Simulation summary

(100)-oriented orthorhombic ruthenium diboride surface, film 14.3 angstroms in thickness by HSE06 -> work function Φ 5.05 eV
Ag2Te3 [Immm], (010) surface, 4.3 Å film by r2SCAN -> work function Φ 4.09 eV
Bi2ScSbSe6, P_Se center (site 2 of 6) in a sheet, substitution level 1/24 by r2SCAN (remark: doubtful) -> work function Φ 6.01 eV
V3W6Cr2 [C2/m], (110) surface, 4.2 Å film by HSE06 -> work function Φ 4.62 eV
Fe5O8, film with its surfaces parallel to the (110) planes, roughly 10 Å in thickness, outermost O sites occupied by S by PBEsol -> work function Φ 5.73 eV
(0001)-oriented In3Ir2 surface [P-3m1], film 22.0 angstroms in thickness by HISS -> work function Φ 4.34 eV
CrAl8 [I4/mmm], (001) surface, 5.9 Å film by r²SCAN+rVV10 -> work function Φ 4.50 eV
(10-10)-oriented NiAs-type palladium monotelluride surface, film 3.6 angstroms in thickness by PBEsol -> work function Φ 4.70 eV
(100)-oriented ZnNi2Co surface [I4/mmm], film 3.5 angstroms in thickness by HSE06 (remark: doubtful: the cells may be in different spin or electronic states, so their differences needn't come from the stated change) -> work function Φ 4.27 eV
(110)-oriented Sn2In3Ag2 surface [C2/m], film 8.4 angstroms in thickness by PBEsol -> work function Φ 4.11 eV
FePd5 [Cmmm], (010) surface, 17.2 Å film by PBEsol -> work function Φ 5.00 eV
RuMnSe2 [P-4m2], free-standing 2D crystal, 3-layer by rVV10 -> work function Φ 4.37 eV
(110)-oriented Mn5WTa4 surface [P4/mmm], film 8.5 angstroms in thickness by HSE06 -> work function Φ 4.82 eV
(10-10)-oriented SnPt2Y surface [P63/mmc], film 3.9 angstroms in thickness by HSE06 -> work function Φ 3.84 eV
(001)-oriented Al2ZnAu8 surface [P-1], film 6.6 angstroms in thickness by HSE06 -> work function Φ 4.70 eV
(110)-oriented Zn3CoTi4 surface [P4/mmm], film 4.3 angstroms in thickness by PBEsol -> work function Φ 4.38 eV
Ru3Ga2Al [Cmmm], (010) surface, 12.7 Å film by PBEsol -> work function Φ 4.78 eV
(100)-oriented Ga2Co2Y surface [I4/mmm], film 6.0 angstroms in thickness by PBEsol -> work function Φ 4.12 eV
(010)-oriented GaAg2S3 surface [Cc], film 17.9 angstroms in thickness by LDA -> work function Φ 6.08 eV
(10-11)-oriented AlFe3Ge surface [R-3m], film 16.8 angstroms in thickness by PBEsol -> work function Φ 4.49 eV
SrNi3Ge2 [P63/mmc], (10-10) surface, 6.9 Å film by r2SCAN -> work function Φ 4.17 eV
(100)-oriented ZnRhSr surface [P4/nmm], film 4.5 angstroms in thickness by PBEsol -> work function Φ 3.01 eV
(110)-oriented PtGdSi surface [I41md], film 5.8 angstroms in thickness by HSE06 -> work function Φ 3.75 eV
(10-10)-oriented HgCd2O3 surface [R-3m], film 4.9 angstroms in thickness by PBEsol -> work function Φ 5.06 eV
(010)-oriented In2AgBa2 surface [C2/m], film 7.8 angstroms in thickness by HISS -> work function Φ 2.44 eV
BaAgSb, (100) film, about 7 Å thick (on the ordered crystal's own axes), with Au for the outermost Ag by PBEsol -> work function Φ 3.29 eV
(101)-oriented TaHfC2 surface [P4/nmm], film 9.0 angstroms in thickness by HSE06 -> work function Φ 4.27 eV
(110)-oriented PtY5Te4 surface [I4/mmm], film 8.9 angstroms in thickness by HSE06 -> work function Φ 3.06 eV
MoTaTe4 [Pmn21], free-standing 2D crystal, 2-layer by MS-PBEl (remark: doubtful) -> work function Φ 4.85 eV
(100)-oriented Ni4CoSi10 surface [I4/m], film 8.5 angstroms in thickness by OFR2 -> work function Φ 4.74 eV
BaNbRhAs2 [I-4m2], (100) surface, 6.1 Å film by HSE06 -> work function Φ 3.44 eV
(110)-oriented Al3ZnY4 surface [P4/mmm], film 10.0 angstroms in thickness by LDA -> work function Φ 2.97 eV